Y6Si2TeS3 in C2/m by r2SCAN -> average imaginary part of the interband relative permittivity (800–2500 nm) 8.7
V<sub>3</sub>C in Pmmn by r2SCAN -> average imaginary part of the interband relative permittivity (800–2500 nm) 43